Simulation summary

r2SCAN on HSE06 geometries gives a Mn<sub>Ga</sub>-Ge<sub>Ga</sub> pair in wurtzite GaN (charge 0, spin 5/2, about C1 symmetry, nucleus: Ga with 4 N at 1.91 to 1.96 Å, 3.18 Å from the atom with the most spin, the higher in isotropic coupling's size of 2 such) (remark: the isotropic part lacks core polarization; in a test radical the isotropic part was over 25% off the all-electron value) an A<sub>iso</sub>(⁶⁹Ga) of 10.7 MHz and a ⁶⁹Ga anisotropic hyperfine parameter b (A∥ = a + 2b) of 0.63 MHz. hybrid DFT (HSE06) gives a Ga<sub>i</sub>-N<sub>O</sub> pair in beta-Ga<sub>2</sub>O<sub>3</sub> [C2/m, monoclinic] (charge +1, spin 1/2, on the O site with 3 Ga at a mean 1.87 Å, about Cs symmetry, nucleus: Ga with 4 O at 1.85 to 2.14 Å and 1 Ga at 2.52 Å, part of the defect, 2.52 Å from the atom with the most spin) (remark: this charge is never the stable one; the isotropic part lacks core polarization) an A<sub>iso</sub>(⁶⁹Ga) of 1182 MHz and a ⁶⁹Ga anisotropic hyperfine parameter b (A∥ = a + 2b) of 55.2 MHz.